Simulation summary

Task: estimate the DFT-PBE result for a nanosheet of In3Al2GaS6 (remark: doubtful).
Answer: ionization potential (IP) 6.60 eV

Q: What does DFT-HSE06 give for a NaCl-type NaBr(110) slab (10.6-Å-thick slab)?
A: The ionization potential (IP) is 6.80 eV.

Task: estimate the DFT-PBE result for a nanosheet of Ge2PBr (biaxially strained in-plane by +2%).
Answer: ionization potential (IP) 5.46 eV

Task: estimate the DFT-PBEsol result for the (11-20) surface of SnSiGe2 (space group P3m1) (6.2 Å film, hydrogen-capped).
Answer: ionization potential (IP) 5.00 eV

Q: What does DFT-PBE give for a (010) surface slab of InAl2P3 (~12 Å slab cut parallel to {110} of the cubic parent structure, with Sb occupying the outermost P sites)?
A: The ionization potential (IP) is 4.43 eV.

Task: estimate the HSE06@PBE result for a nanosheet of monoclinic InGaSe2 (space group Pm) (2-layer-thick film).
Answer: ionization potential (IP) 5.96 eV

Task: estimate the PBE0@PBE result for a trigonal Ga2AlPAs2(11-20) slab (space group P3m1) (8.0-Å-thick slab).
Answer: ionization potential (IP) 5.99 eV

Task: estimate the DFT-PBE result for a nanosheet of WSe2.
Answer: ionization potential (IP) 5.10 eV

Task: estimate the HSE06@PBE result for the (010) surface of SnGe2N4 (space group P21/m) (6.4 Å film).
Answer: ionization potential (IP) 6.79 eV

Task: estimate the HSE06@PBE result for a nanosheet of trigonal WSSe (space group P-3m1) (1L nanosheet) (remark: doubtful).
Answer: ionization potential (IP) 6.01 eV

Task: estimate the DFT-PBEsol result for a monoclinic InGa3P4(010) slab (space group Cm) (7.8-Å-thick slab).
Answer: ionization potential (IP) 5.33 eV

Q: What does DFT-r2SCAN give for a monoclinic Sc2AlN3(100) slab (space group C2/m) (9.2-Å-thick slab)?
A: The ionization potential (IP) is 4.21 eV.

Q: What does DFT-PBEsol give for a trirutile ZnSb2O6(001) slab (14.0-Å-thick slab)?
A: The ionization potential (IP) is 7.12 eV.

Q: What does DFT-PBEsol give for the (010) surface of AgAlO2 (space group Pna21) (10.3 Å film)?
A: The ionization potential (IP) is 6.01 eV.

Task: estimate the DFT-PBEsol result for an orthorhombic ZnSb(001) slab (space group Pbca) (12.1-Å-thick slab).
Answer: ionization potential (IP) 4.53 eV

Q: What does DFT-PBEsol give for a tetragonal Al3As2Bi(100) slab (space group I-4m2) (8.3-Å-thick slab)?
A: The ionization potential (IP) is 4.59 eV.